DFT results

* Hf2ZrCN2 (P3m1), S substituting for C, 1 in 4: DFT (PBEsol) average DOS within approximately ±0.4 eV of the Fermi level 0.283 states/eV per atom
* orthorhombic Cu₇AgCd₄ (Amm2): PBE+D4 average DOS within approximately ±0.4 eV of the Fermi level 0.352 states/eV per atom
* tetragonal WMoGe₂Si₂ (P4mm), Cr_W, 1 in 4: DFT (PBE) average DOS within approximately ±0.4 eV of the Fermi level 0.200 states/eV per atom
* IrNi7Ge2Si6 (Pm): DFT (PBE) average DOS within approximately ±0.4 eV of the Fermi level 0.297 states/eV per atom
* hexagonal TaNb₅As₆ (P6̄m2), V_As⁰ (site 3 of 3), 36-atom cell: LAK average DOS within approximately ±0.4 eV of the Fermi level 0.294 states/eV per atom
* tetragonal PdNiGe (P4/nmm): optB88-vdW average DOS within approximately ±0.4 eV of the Fermi level 0.232 states/eV per atom
* AlB2-type HfB₂ (P6/mmm), Hᵢ⁰, 24-atom cell: MS2 average DOS within approximately ±0.4 eV of the Fermi level 0.123 states/eV per atom
* hexagonal YCo₃B₂ (P6/mmm): DFT (PBEsol) average DOS within approximately ±0.4 eV of the Fermi level 0.597 states/eV per atom
* trigonal MoNbS₂Se₂ (P3m1), Nb_Mo⁰, 24-atom cell: PBE+D3(BJ) (remark: doubtful) average DOS within approximately ±0.4 eV of the Fermi level 0.514 states/eV per atom
* Nb2AsP (Imm2), Ge substituting for As, 11.1% Ge: DFT (PBEsol) average DOS within approximately ±0.4 eV of the Fermi level 0.307 states/eV per atom
* trigonal TiNb₃Al₂C₂ (P3m1), Zn_Al (next to 6 Al, 3 Nb and 3 Ti), 1 in 8: DFT (PBEsol) average DOS within approximately ±0.4 eV of the Fermi level 0.376 states/eV per atom
* rock salt ZrN (Fm3̄m), H_N, 1 in 16: DFT (PBEsol) average DOS within approximately ±0.4 eV of the Fermi level 0.325 states/eV per atom
* Ge5C3 (Cm): GFN1-xTB (tight binding) average DOS within approximately ±0.4 eV of the Fermi level 0.173 states/eV per atom
* hexagonal SrCuSb (P6₃/mmc), Ge_Sb, 1 in 8: r2SCAN meta-GGA average DOS within approximately ±0.4 eV of the Fermi level 0.153 states/eV per atom
* hexagonal MoVTe₄ (P6̄m2), Oᵢ⁰, 24-atom cell: rev-vdW-DF2 average DOS within approximately ±0.4 eV of the Fermi level 0.416 states/eV per atom, near-E_F spin polarization -14.39 %, net spin magnetic moment per cell 3.556 μB, maximum site-projected spin moment 0.849 μB
* tetragonal NbWAl₆ (P4/mmm), Nb_Al⁰ (next to 8 Al, 2 Nb and 2 W), 32-atom cell: MS2 average DOS within approximately ±0.4 eV of the Fermi level 0.401 states/eV per atom
* IrRh4Al5 (P4/m), neutral Al vacancy (next to 8 Rh), 30-atom cell: r²SCAN+rVV10 (remark: doubtful) average DOS within approximately ±0.4 eV of the Fermi level 0.180 states/eV per atom
* hexagonal TiNbW₂S₄Se₄ (P6̄m2), Sb_Se (site 1 of 2), 6.25% Sb: r²SCAN+D3(BJ)-ATM average DOS within approximately ±0.4 eV of the Fermi level 0.448 states/eV per atom
* cubic Pb₃SiGe₄ (P4̄3m): DFT (PBE) average DOS within approximately ±0.4 eV of the Fermi level 0.193 states/eV per atom
* tetragonal RhCoAl₂ (P4/mmm): PW91 average DOS within approximately ±0.4 eV of the Fermi level 0.363 states/eV per atom, near-E_F spin polarization 15.67 %, maximum site-projected spin moment 0.278 μB
* HfZrCO (R3m), N substituting for O, 1 in 7: DFT (PBEsol) average DOS within approximately ±0.4 eV of the Fermi level 0.282 states/eV per atom
* Hf2NP (R-3m), C substituting for N, 25% C: DFT-LDA average DOS within approximately ±0.4 eV of the Fermi level 0.265 states/eV per atom
* In2Ga2AsSb3 (R3m), Pb substituting for In (site 2 of 2), 1 in 8: DFT (PBE) average DOS within approximately ±0.4 eV of the Fermi level 0.124 states/eV per atom
* rhombohedral TaMo (R3̄m), V_Mo⁰ (next to 6 Mo and 2 Ta), 32-atom cell: rev-vdW-DF2 average DOS within approximately ±0.4 eV of the Fermi level 0.846 states/eV per atom
* orthorhombic ordered Ta₀.₅Nb₀.₅Al₃ (Cmmm), V_Al⁰ (site 1 of 3), under -0.75% of biaxial strain in the (010) plane ({001} on the underlying tetragonal axes), 32-atom cell: DFT (PBEsol) average DOS within approximately ±0.4 eV of the Fermi level 0.291 states/eV per atom
* trigonal ZrRuP (P31m), P_Ru⁰, 27-atom cell: DFT (PBE) average DOS within approximately ±0.4 eV of the Fermi level 0.493 states/eV per atom
* TaWS₄, ultrathin sheet: DFT-LDA average DOS within approximately ±0.4 eV of the Fermi level 0.446 states/eV per atom
* GaAlAsBi (R3m), Pb substituting for Ga, 1 in 7: DFT (PBE) average DOS within approximately ±0.4 eV of the Fermi level 0.156 states/eV per atom
* orthorhombic Nb₃Al₅ (Pmmm): DFT (PBE) average DOS within approximately ±0.4 eV of the Fermi level 0.511 states/eV per atom
* orthorhombic LaB₂ (Fmmm): optB86b-vdW average DOS within approximately ±0.4 eV of the Fermi level 0.613 states/eV per atom
* tetragonal ThAgPO (P4/nmm), Fᵢ⁰, 32-atom cell: AM05 average DOS within approximately ±0.4 eV of the Fermi level 0.208 states/eV per atom
* tetragonal NaGe₅ (P4̄2₁m), In_Ge (7-fold site), 5% In: DFT (PBEsol) (remark: doubtful) average DOS within approximately ±0.4 eV of the Fermi level 0.201 states/eV per atom